Computed values

HSE06 predicts that the (1 0 0) surface plane of SnAu<sub>2</sub>BaSb (space group I-4m2) (4.7 Å film) has a workfunction of 3.54 eV. r2SCAN predicts that N substituting for S (site 8 of 9) in a sheet of W2Mo3S9Se (11.1% N) (remark: doubtful) has a workfunction of 5.87 eV.